C10H12N8S2Zn (C2/c, No. 15)
functional: r2SCAN+rVV10
splitting of the top two valence bands: 0.00 eV

NiCu3Zn2 (C2/m, No. 12)
functional: DFT (r2SCAN)
mean Bader charge on nickel atoms: -0.24 e
mean Bader charge on copper atoms: -0.05 e
mean Bader charge on zinc atoms: 0.19 e

RbMgScSe3 (P2_1/m, No. 11)
functional: r2SCAN+rVV10
n(Rb 4p) per atom summed over filled states: 6.0
normalized first moment of the occupied Rb 4p projected density of states about the VBM: -10.51 eV
n(Sc 3d) per atom summed over filled states: 1.6
n(Se 4p) per atom summed over filled states: 5.1
normalized first moment of the occupied Se 4p projected density of states about the VBM: -1.80 eV

Pu2Te4O11Cl2 (P-1, No. 2)
functional: DFT (r2SCAN)
CBM effective mass: 40.00 mₑ